Calculated properties

orthorhombic Li3CuZn2Te3Se in Cmc2_1; the Wannier-Mott model (on r2SCAN's masses and permittivity); Wannier-Mott exciton radius: 32.5 angstrom; Wannier-Mott exciton binding energy: 0.031 eV
hexagonal LiSrPO4; r2SCAN+rVV10; theoretical Eg: 4.89 eV
rhombohedral KMg2Zn2As3 in R-3m; r²SCAN; theoretical Eg: 1.09 eV
orthorhombic KCu2S2 in Pnnm, wavelength: 633, thickness: 10; r2SCAN, from the optical spectrum; free-carrier plasma energy: 3.20 eV
monoclinic AgCrTiS4 in P2/m; HSE; theoretical Eg: 0.65 eV
orthorhombic LiMg2HgIn2 in Pmma; r²SCAN; average volume per atom: 21.0 Å³ per atom
orthorhombic PbGe2Se3 in Ama2; r2SCAN+rVV10; heat of formation: -0.34 eV per atom
Na2TiAs2 in Ibam; r2SCAN+rVV10; average volume per atom: 25.2 Å³ per atom
orthorhombic SrSnS3 in Pnma; r2SCAN+rVV10, averaged at 300 K; average hole effective mass: 1.02 m₀
monoclinic CuPt2S4 in P2/m; r²SCAN; electron effective mass: 0.32 m₀
tetragonal NaPdH in P4/mmm; r²SCAN; D_calc: 5.25 g/cc; E_hull (compound itself excluded from the hull): 50 meV per atom; cohesive energy per atom: 2.74 eV per atom; electronic DOS g(EF): 0.13 per eV per atom
cubic LiCePd6 in Fm-3m; anisotropic Eliashberg theory in PBEsol; critical temperature within the anisotropic Migdal–Eliashberg formalism: 0.0 K